Computed values

Formula & Symmetry & Case & Functional & Remark & Surface formation energy [J/m2] \\
\hline
AgCu₄Al₃ & P3m1 & (112̄0) surface plane, 5.5 Å slab & BEEF-vdW & doubtful: it includes the strain energy of another functional's geometry & 1.1 \\
SmNi₂B₂C & I4/mmm & (100) surface plane, 5.4 Å slab & PBEsol & - & 2.1 \\
ordered Mn₂Ga₀.₅Al₂.₅ & C2/m & (100) surface plane, 5.9 Å slab & PBEsol & - & 2.1 \\
Ag₅Cu & Amm2 & (010) surface plane, 5.6 Å slab & HSE12 & doubtful: it includes the strain energy of another functional's geometry & 1.0 \\
ordered GaP₀.₆As₀.₄ & Imm2 & (100) surface plane, 7.8 Å slab & PBEsol & - & 0.8 \\
FeCo5Ni2 & I4/mmm & (100) surface, 5.2 Å film & EAM (force field) & - & 2.0 \\
TaNbGe & Pnma & (001) surface plane, 4.2 Å slab & BEEF-vdW & doubtful: it includes the strain energy of another functional's geometry & 2.2 \\
VTaNbC3 & I4mm & (110) surface, 4.4 Å film & vdW-DF2 & doubtful: it includes the strain energy of another functional's geometry & 1.2 \\
HfZn8 & I4/mmm & (110) surface, 11.7 Å film & MACE-MPA-0 (machine-learned potential) & - & 1.0 \\
In4GaPSb4 & Cm & (010) surface, 6.7 Å film & PBEsol & - & 0.5 \\
Zr₃Cr₂N₅ & C2/m & (100) surface plane, 13.1 Å slab & r2SCAN & - & 1.8 \\
ordered Hg₀.₂₅Zn₀.₇₅S₀.₂₅Te₀.₇₅ & Amm2 & (010) surface plane, 8.5 Å slab & r2SCAN & - & 0.3 \\
Ti₂MoGe₆ & C222 & (001) surface plane, 6.7 Å slab & rMS-RPBEl & doubtful: it includes the strain energy of another functional's geometry & 1.6 \\
B₅SbAs₄ & R3m & (112̄0) surface plane, 6.9 Å slab & vdW-DF-C09 & doubtful: it includes the strain energy of another functional's geometry & 1.6 \\
Bi₂Ti₂O₇ & C2/m & (110) surface plane, 11.2 Å slab & HSE06 & - & 0.5 \\
AgZnGaTe₃ & Cm & (010) surface plane, 8.7 Å slab & r2SCAN & - & 0.3 \\
ZrS₂ & P2₁/m & (100) surface plane, 4.8 Å slab & PBEsol & - & 0.2 \\
Y₆AuSe₅ & C2/m & (010) surface plane, 6.1 Å slab & PET-MAD-S 1.6 (machine-learned potential) & - & 0.9 \\
SrCaAuAg & F4̄3m & (110) surface plane, 10.5 Å slab & WC & doubtful: it includes the strain energy of another functional's geometry & 0.6 \\
YSc₂Te₄ & C2/m & (001) surface plane, 6.4 Å slab & r2SCAN & - & 0.9 \\
RhGa₃ & P4₂/mnm & (100) surface plane, 16.2 Å slab & PBEsol & - & 1.5 \\
La2Pd4InAl & P-3m1 & (10-10) surface, 7.8 Å film & PET-OMat-S (machine-learned potential) & - & 1.2 \\
Au₆GeBi₂ & P3̄m1 & (0001) surface plane, 5.8 Å slab & PET-OMAD-S (machine-learned potential) & - & 0.7 \\
HfNi₂Si₂ & P4/nmm & (100) surface plane, 3.7 Å slab & r2SCAN & - & 2.0 \\
In2AlN3 & P-3m1 & (11-20) surface, 6.3 Å film & r2SCAN+D4 & - & 1.9 \\
ScBiO₃ & P2₁/c & (001) surface plane, 7.5 Å slab & HSE06 & - & 0.4 \\
AgCu₃In & P1̄ & (001) surface plane, 6.1 Å slab & HSE06 & doubtful: it includes the strain energy of another functional's geometry & 1.0 \\
KBH4 & P42/nmc & (100) surface, 11.6 Å film & LDA & doubtful: it includes the strain energy of another functional's geometry & 0.3 \\
ordered Cd₀.₂Hg₀.₄Zn₀.₄Se & Imm2 & (100) surface plane, 8.3 Å slab & SG4 & doubtful: it includes the strain energy of another functional's geometry & 0.2 \\
TaW₂Mo₂ & R3̄m & (0001) surface plane, 9.1 Å slab & PBEsol & - & 3.4 \\
VP & I41md & (100) surface, 14.1 Å film & r2SCAN & - & 2.9 \\
ThCuAsO & P4/nmm & (100) surface plane, 7.9 Å slab & SG4 & - & 1.5 \\